Simulation summary

According to rev-vdW-DF2, the reaction PFO* → PF* + O* on Rh(211) (remark: this method missed its lab check; the barrier may be too low, as DFT didn't follow the whole path) has an E<sub>a</sub> from the adsorbed reactant of 0.77 eV. At the optB88-vdW//rev-vdW-DF2 level, the reaction MoCpN* → Mo(Cp)* + N* on Mo/N-terminated β-Mo2N(001) (remark: the same calculation in rev-vdW-DF2 missed its lab check) shows an E<sub>a</sub> from the adsorbed reactant of 0.53 eV. At the rev-vdW-DF2 level, the reaction CHNH* → HCN* + H* on Co/Si-terminated CoSi2(110) (remark: this method missed its lab check) shows an E<sub>a</sub> from the adsorbed reactant of 1.32 eV. At the RPBE//rev-vdW-DF2 level, the reaction Al(hfac)(CH3)2* → Al(hfac)(CH3)* + CH3* on Cu(111) (hfac: hexafluoroacetylacetonate) (remark: the reactant is unbound in this method, so this means little) shows an E<sub>a</sub> from the adsorbed reactant of 1.86 eV. According to r2SCAN+rVV10//rev-vdW-DF2, decomposition of adsorbed CCH<sub>2</sub>CH<sub>2</sub>CCCHCHC to adsorbed CCH<sub>2</sub>CH<sub>2</sub>C and adsorbed CCHCHC on the Ru(0001) surface (remark: the same calculation in rev-vdW-DF2 missed its lab check) has an E<sub>a</sub> from the adsorbed reactant of 0.77 eV. At the RPBE//rev-vdW-DF2 level, *CH<sub>2</sub>CHCH<sub>2</sub> → *CH<sub>2</sub>CHCH + *H over Ni(111) shows an E<sub>a</sub> from the adsorbed reactant of 0.62 eV. According to RPBE//rev-vdW-DF2, SiHN(C(CH<sub>3</sub>)(NCH<sub>3</sub>))(CH<sub>3</sub>)* → Me-amd* + SiH* on the Ir(111) surface (Me-amd: N,N'-dimethylacetamidinate) has an E<sub>a</sub> from the adsorbed reactant of 0.21 eV. At the RPBE//rev-vdW-DF2 level, the reaction MoH2(Cp)* → MoH2* + (Cp)* on Mo(110) shows an E<sub>a</sub> from the adsorbed reactant of 0.98 eV. According to r2SCAN+rVV10//rev-vdW-DF2, the reaction TiBr3* → TiBr2* + Br* on Si-terminated TiSi(210) (axes b < c < a) (remark: the same calculation in rev-vdW-DF2 missed its lab check) has an E<sub>a</sub> from the adsorbed reactant of 0.59 eV. At the rev-vdW-DF2 level, the elementary step CCCCC* → CCCC* + C* on NiAl(110) with mixed Al/Ni termination (remark: this method missed its lab check) shows an E<sub>a</sub> from the adsorbed reactant of 1.59 eV. At the RPBE//rev-vdW-DF2 level, the elementary step CCCCC* → CCCC* + C* on Al<sub>3</sub>Sc(111) with mixed Al/Sc termination shows an E<sub>a</sub> from the adsorbed reactant of 1.63 eV. According to rev-vdW-DF2, decomposition of adsorbed COH to adsorbed OH and adsorbed atomic carbon on Si-terminated NiSi<sub>2</sub>(111) (remark: this method missed its lab check) has an E<sub>a</sub> from the adsorbed reactant of 0.65 eV. According to rev-vdW-DF2, the dissociation of Al(N(CH<sub>3</sub>)<sub>2</sub>)3F* into Al(N(CH<sub>3</sub>)<sub>2</sub>)2F* and N(CH<sub>3</sub>)<sub>2</sub>* on Al/Rh-terminated RhAl(110) (remark: this method missed its lab check; DFT didn't follow the whole path) has an E<sub>a</sub> from the adsorbed reactant of 0.46 eV. According to optB88-vdW//rev-vdW-DF2, *SiI<sub>3</sub>N(CH<sub>3</sub>)<sub>2</sub> → *N(CH<sub>3</sub>)<sub>2</sub> + *SiI<sub>3</sub> on the Si-terminated (10-12) facet of TaSi<sub>2</sub> (remark: the same calculation in rev-vdW-DF2 missed its lab check; only an estimate, as no saddle converged; further bonds break past the saddle) has an E<sub>a</sub> from the adsorbed reactant of 0.11 eV and an E<sub>a</sub>,app (from the gas-phase reactant) of -0.90 eV. According to RPBE//rev-vdW-DF2, the reaction Al(CH<sub>3</sub>)<sub>3</sub>Br* → Al(CH<sub>3</sub>)<sub>2</sub>Br* + CH<sub>3</sub>* on Al-terminated γ-TiAl(110) has an E<sub>a</sub> from the adsorbed reactant of 0.96 eV. At the optB88-vdW//rev-vdW-DF2 level, cyclo[CCHCHCHCHCH]* → cyclo[CCCHCHCHCH]* + H* on Ru/Si-terminated CsCl-type RuSi(110) (remark: the same calculation in rev-vdW-DF2 missed its lab check) shows an E<sub>a</sub> from the adsorbed reactant of 0.96 eV.